[LDA] ZrSnS3Se (P3m1): computed band-gap energy = 0.43 eV
[HSE] MoO6W, isolated sheet: computed band-gap energy = 1.06 eV